DFT (r2SCAN) gives a (121)-oriented olivine Mg2SiO4 surface a surface formation energy of 1.53 J/m².

DFT (r2SCAN) gives the (10-12) surface of Fe-Co compound Fe2Co (P-3m1) a surface formation energy of 2.81 J/m².

r²SCAN+rVV10 predicts that a (0001)-oriented BiLiTeSe surface (R3m) (remark: may be polar) has a surface formation energy of 0.46 J/m².

r²SCAN+rVV10 predicts that a (101)-oriented CNS2F5 surface (P-1) has a surface formation energy of 0.10 J/m².